At the r²SCAN+rVV10 level, a-Se₄₁Sb₃₅Ge₂₄ (remark: a learned potential made the glass) shows a density of 5.241 g/cm³, a Young's modulus of 28.1 GPa, a mean coordination of 2.90, a mean bond length of 2.611 Å and a formation energy of -0.0743 eV/atom.
According to r²SCAN with HSE06's shift, a-ZnO-MgO-SnO₂ (25 mol% MgO and 6 mol% SnO₂, balance ZnO) (remark: a learned potential made the glass) has a refractive index at 633 nm of 1.969.
According to r2SCAN, a-Al₂O₃-ZnO-SnO₂ (26.2 mol% SnO₂ and 25 mol% Al₂O₃, balance ZnO) (remark: a learned potential made the glass) has a static dielectric constant of 12.6.
At the r²SCAN with HSE06's shift level, amorphous Sb36Ge28Se36 (remark: a learned potential made the glass) shows a refractive index at 1550 nm of 4.418.
According to r2SCAN, a-In₀.₄₁Sn₀.₄Ga₀.₁₉O₁.₇ (remark: a learned potential made the glass) has a static dielectric constant of 14.9.
According to HSE06, amorphous Si92Sr8 oxide (remark: a learned potential made the glass) has a theoretical gap with tail states of 5.67 eV.
According to r2SCAN, a-SnO₂-In₂O₃-SiO₂ (17.7 mol% SiO₂ and 10.5 mol% In₂O₃, balance SnO₂) (remark: a learned potential made the glass) has a static dielectric constant of 12.8.
According to r²SCAN with HSE06's shift, a-Ge₀.₄Se₀.₆ (remark: a learned potential made the glass; this method failed a lab check: Tauc gap, between like materials) has a theoretical Tauc gap of 1.29 eV.